DFT results

compound, symmetry, system, lab value, method, result
LiIrS2, P-3m1, -, -, r2SCAN, volumetric mass density 6.88 g cm⁻³; cohesive energy of the solid 4.54 eV per atom
CsKMg2F6, Pm-3m, -, -, r2SCAN, volumetric mass density 4.05 g cm⁻³; energy above the convex hull of competing phases 32 meV per atom; cohesive energy of the solid 4.53 eV per atom
LiSc2SbO6, R3, -, -, r2SCAN, volumetric mass density 4.64 g cm⁻³; energy above the convex hull of competing phases 39 meV per atom; cohesive energy of the solid 5.74 eV per atom
monoclinic CuK3O8W2, No. 15, no spin, -, r2SCAN, volumetric mass density 4.55 g cm⁻³; cohesive energy of the solid 5.30 eV per atom
rhombohedral H3Hf5, No. 166, -, -, r2SCAN, volumetric mass density 12.55 g cm⁻³; energy above the convex hull of competing phases 39 meV per atom; cohesive energy of the solid 5.15 eV per atom; electronic density of states at the Fermi level N(EF) 0.38 per eV per atom
Cl2NTi2 MXene, -, -, -, r2SCAN+rVV10, volumetric mass density 3.96 g cm⁻³; energy above the convex hull of competing phases -30 meV per atom; cohesive energy of the solid 5.42 eV per atom; electronic density of states at the Fermi level N(EF) 0.31 per eV per atom
hexagonal SiYbZn, No. 194, -, -, r2SCAN, volumetric mass density 7.57 g cm⁻³; energy above the convex hull of competing phases -37 meV per atom; cohesive energy of the solid 3.31 eV per atom; electronic density of states at the Fermi level N(EF) 0.55 per eV per atom
cubic Au3InSc4, No. 229, -, -, r2SCAN, volumetric mass density 9.14 g cm⁻³; energy above the convex hull of competing phases 35 meV per atom; electronic density of states at the Fermi level N(EF) 0.40 per eV per atom
Ca2TiGeN4, I-4, -, -, r2SCAN, volumetric mass density 3.84 g cm⁻³; energy above the convex hull of competing phases 73 meV per atom; cohesive energy of the solid 5.13 eV per atom
hexagonal H2LiOSc, No. 187, -, -, r2SCAN, volumetric mass density 2.57 g cm⁻³
monoclinic disodium tetrafluoroberyllate (Na2BeF4), No. 14, -, "density = 2.477 g/cm³ (γ', monoclinic, 293 K, pycnometry)", r2SCAN, volumetric mass density 2.82 g cm⁻³; energy above the convex hull of competing phases -26 meV per atom; cohesive energy of the solid 4.60 eV per atom
rhombohedral GeIrLu2Te, No. 160, -, -, r2SCAN, volumetric mass density 10.57 g cm⁻³; energy above the convex hull of competing phases 48 meV per atom; cohesive energy of the solid 5.54 eV per atom; electronic density of states at the Fermi level N(EF) 0.49 per eV per atom
rhombohedral Br2Lu2N, No. 166, -, -, rev-vdW-DF2, volumetric mass density 8.36 g cm⁻³; energy above the convex hull of competing phases -6 meV per atom; electronic density of states at the Fermi level N(EF) 0.27 per eV per atom
NaSnP, P63mc, -, -, r2SCAN+rVV10, volumetric mass density 3.80 g cm⁻³; energy above the convex hull of competing phases -40 meV per atom; cohesive energy of the solid 3.11 eV per atom
tetragonal Al2Ru2Ti, No. 139, -, -, r2SCAN, volumetric mass density 7.21 g cm⁻³; energy above the convex hull of competing phases -29 meV per atom; cohesive energy of the solid 5.72 eV per atom; electronic density of states at the Fermi level N(EF) 0.01 per eV per atom
rhombohedral CKNO, No. 167, -, -, r2SCAN, volumetric mass density 2.38 g cm⁻³; energy above the convex hull of competing phases -53 meV per atom; cohesive energy of the solid 5.16 eV per atom